Computed values

## tetragonal In₄AlP₃Bi₂ [I-4m2, no. 119]
vdW-DF2 results
lowest optical phonon at the zone centre (negative if imaginary): 26.23 cm⁻¹

## orthorhombic Cu₇Pt₂ [Immm, no. 71]
r²SCAN results
lowest optical phonon at the zone centre (negative if imaginary): 43.29 cm⁻¹

## Zr3GeAs [Cmcm]
GGA-PBEsol results
lowest optical phonon at the zone centre (negative if imaginary): 74.13 cm⁻¹

## nickeline (NiAs)
PET-OMat-S (machine-learned potential) results
lowest optical phonon at the zone centre (negative if imaginary): 123.5 cm⁻¹

## orthorhombic Ti₂N₂S [Cmc2₁, no. 36], +1% uniaxial strain along [001]
r²SCAN results
lowest optical phonon at the zone centre (negative if imaginary): 76.92 cm⁻¹
mean electronic relative permittivity: 7.159
long-wavelength refractive index (mean over directions): 2.676

## monoclinic InKCs₂H₄ [Cm, no. 8]
GGA-PBEsol results
lowest optical phonon at the zone centre (negative if imaginary): -69.61 cm⁻¹

## tetragonal BiCdBaNa [P4/nmm, no. 129]
r²SCAN results
lowest optical phonon at the zone centre (negative if imaginary): 21.23 cm⁻¹

## Ca4Hf3O10 [I4/mmm]
GGA-PBEsol results
lowest optical phonon at the zone centre (negative if imaginary): -154.3 cm⁻¹

## MnPtCoSn [F-43m]
MACE-MPA-0 (machine-learned potential) results
lowest optical phonon at the zone centre (negative if imaginary): 122.3 cm⁻¹

## Ti3Co4Ag [R-3m]
GGA-PBEsol results
lowest optical phonon at the zone centre (negative if imaginary): 121.4 cm⁻¹

## tetragonal PbGeAs₂ [P-4m2, no. 115]
GGA-PBEsol results
lowest optical phonon at the zone centre (negative if imaginary): 32.85 cm⁻¹

## orthorhombic HgCd₃S₃Se [Amm2, no. 38]
r²SCAN results
lowest optical phonon at the zone centre (negative if imaginary): 25.32 cm⁻¹

## tetragonal Pd₅Pt₂Mn₃ [P4/mmm, no. 123]
PET-OMat-S (machine-learned potential) results
lowest optical phonon at the zone centre (negative if imaginary): 41.79 cm⁻¹

## orthorhombic Sn₂MgSb₂ [Cmc2₁, no. 36]
PET-MAD-S 1.6 (machine-learned potential) results
lowest optical phonon at the zone centre (negative if imaginary): 32.67 cm⁻¹

## orthorhombic ZnMg₂S₂Se [Cmc2₁, no. 36]
MACE-MPA-0 (machine-learned potential) results
lowest optical phonon at the zone centre (negative if imaginary): 67.03 cm⁻¹

## hexagonal Hg₂U [P6/mmm, no. 191]
r²SCAN results
remark: doubtful
lowest optical phonon at the zone centre (negative if imaginary): 48.21 cm⁻¹

## δ-TiH₂, +2% uniaxial strain along [110], other dimensions held
LDA results
lowest optical phonon at the zone centre (negative if imaginary): 1115 cm⁻¹

## monoclinic Sn₂Be₂P₃As [C2, no. 5]
PET-OMAD-S (machine-learned potential) results
lowest optical phonon at the zone centre (negative if imaginary): 91.98 cm⁻¹

## Sc3Sb2Te [P-3m1]
GGA-PBEsol results
lowest optical phonon at the zone centre (negative if imaginary): 94.09 cm⁻¹

## Nb4Ta3Mo2 [P-3m1]
HSE results
lowest optical phonon at the zone centre (negative if imaginary): 74.54 cm⁻¹

## tetragonal Pd₅TiSi [P4/mmm, no. 123]
HSE results
lowest optical phonon at the zone centre (negative if imaginary): 101.6 cm⁻¹

## tetragonal InCd₂AuS₄ [I-42m, no. 121]
GGA-PBEsol results
lowest optical phonon at the zone centre (negative if imaginary): 13.97 cm⁻¹

## orthorhombic Mg₂KF₅ [Immm, no. 71]
PET-MAD-S 1.6 (machine-learned potential) results
lowest optical phonon at the zone centre (negative if imaginary): 86.49 cm⁻¹

## BaLuFe2O5 [P4/mmm]
SevenNet-0 (machine-learned potential) results
lowest optical phonon at the zone centre (negative if imaginary): -229.2 cm⁻¹

## COTe [R3m]
optB88-vdW results
lowest optical phonon at the zone centre (negative if imaginary): 77.99 cm⁻¹

## Eu2SiN2O2 [P-3m1]
SevenNet-0 (machine-learned potential) results
lowest optical phonon at the zone centre (negative if imaginary): 71.34 cm⁻¹

## monoclinic Cu₇Pt₅ [Cm, no. 8]
EAM (force field) results
lowest optical phonon at the zone centre (negative if imaginary): 83.85 cm⁻¹

## tetragonal AlRu₅W₄ [P4/mmm, no. 123]
PET-OMat-S (machine-learned potential) results
lowest optical phonon at the zone centre (negative if imaginary): 56.28 cm⁻¹

## rhombohedral Sc₂SSe₂ [R3m, no. 160]
rev-vdW-DF2 results
lowest optical phonon at the zone centre (negative if imaginary): 74.92 cm⁻¹

## monoclinic C₂₈H₂₂O₂S₄ [P2₁/c, no. 14]
HSE06+D3(BJ) results
remark: doubtful: the cell isn't fully relaxed
lowest optical phonon at the zone centre (negative if imaginary): 18.16 cm⁻¹

## cubic Si₃As₄ [P-43m, no. 215]
r²SCAN results
lowest optical phonon at the zone centre (negative if imaginary): 103.2 cm⁻¹

## monoclinic AlBa₂GeP [P2₁/m, no. 11]
GGA-PBEsol results
lowest optical phonon at the zone centre (negative if imaginary): 48.65 cm⁻¹